We ran DFT (r2SCAN) on Zr3Li (P6_3/mmc, #194) (remark: doubtful: the average over energy may be far from the value at the Fermi level itself, and can even change the other way) and found that its average DOS within approximately ±0.2 eV of the Fermi level is 1.223 states/eV per atom.
We ran TM on Zn4Sc3Si2 (P-62m, #189) and found that its average DOS within approximately ±0.2 eV of the Fermi level is 0.358 states/eV per atom.
We ran r2SCAN+rVV10 on NiKF2Cl2 (P4/mmm, #123) (on the lattice of KTiF2Cl2) and found that its average DOS within approximately ±0.2 eV of the Fermi level is 0.236 states/eV per atom.
When V3N (P6322) (on the lattice of Co3N) is calculated with DFT (r2SCAN), the average DOS within approximately ±0.2 eV of the Fermi level is 1.002 states/eV per atom.